DFT results

LAK on r2SCAN geometries predicts that a Zn atom (bonded to 4 O; 3.49 Å from the defect) at interstitial H (charge -1; as H on metal; nearest metals Zn at 1.8 Å, Ga at 1.8 Å, In at 2.1 Å, In at 2.7 Å and Zn at 3.1 Å) in non-crystalline InGaZnO4 (remark: such values missed their lab check; a learned potential made the glass; usually not the lowest form at this charge) has an electric quadrupole interaction constant C_Q(⁶⁷Zn) of 21.6 MHz.